DFT results

We ran PET-OMat-S (machine-learned potential) on ordered Hf0.5Ti0.5S2 in P-4m2, no. 115 (remark: without LO-TO splitting) and found that its maximum zone-center phonon frequency (no LO-TO splitting) is 383 1/cm.
We ran DFT-PBEsol on Li2O in Pn-3m (remark: doubtful: the cell is unstable against strain in DFT) and found that its elastic stiffness coefficient c11 is 47.55 GPa, its elastic stiffness coefficient c12 is 56.25 GPa and its elastic stiffness coefficient c44 is 31.78 GPa.
When Sn4Cu3Pt in P2/m, no. 10 is calculated with PET-OMAD-S (machine-learned potential), the Voigt–Reuss–Hill shear modulus is 35.90 GPa, the VRH Young's modulus is 95.68 GPa, the ν_VRH is 0.333, the longitudinal sound velocity vl (polycrystalline) is 3.879 km s⁻¹, the transverse sound velocity vt of the polycrystalline aggregate is 1.942 km s⁻¹ and the Debye temperature from elastic constants is 244.1 K.
When alpha-Ti in P63/mmc (+0.8% biaxial strain in the (0001) plane) is calculated with DFT (LDA), the softest optical mode frequency at q = 0 (negative if unstable) is 121.4 1/cm.
When HfZrO4 in Pmmn (-0.8% biaxial strain in the (001) plane) is calculated with HSE06@PBE, the calculated smallest valence-to-conduction band gap at the same k-point is 6.301 eV.
When wurtzite SiGe in P63mc is calculated with DFT (LDA) (remark: doubtful: it includes the strain energy of another functional's geometry), the structural energy difference relative to the P-3m1 form is 0.79 meV/atom.
When Hf2TiCN2 in Imm2 is calculated with PET-OMat-S (machine-learned potential), the softest optical mode frequency at q = 0 (negative if unstable) is 134.9 1/cm.
When TaSbSe5 in Pm, no. 6 is calculated with MACE-MPA-0 (machine-learned potential), the formation energy per atom is -0.3 eV/atom.
In experiments on CdO (Fm-3m), the density is 8.2 g/cm³ (rock-salt). We ran DFT-PBE on CdO in Fm-3m (remark: doubtful) and found that its mass per unit volume is 7.796 g/cm^3.
We ran DFT-PBEsol on CsSb in F-43m, no. 216 and found that its N(E) within ~0.2 eV of EF is 4.916 states/eV per atom, its mean carrier speed at the Fermi energy is 0.805 10⁵ m/s and its structural energy difference relative to the P212121 form is 1234 meV/atom.
When ZnSnSe2 in P3m1, no. 156 is calculated with DFT-PBEsol, the formation energy per atom is -0.4 eV/atom.
When Zr2HfN3 in C2/m, no. 12 ([001] axis strained uniaxially by -2%) is calculated with TPSS, the N(E) within ~0.4 eV of EF is 0.316 states/eV per atom.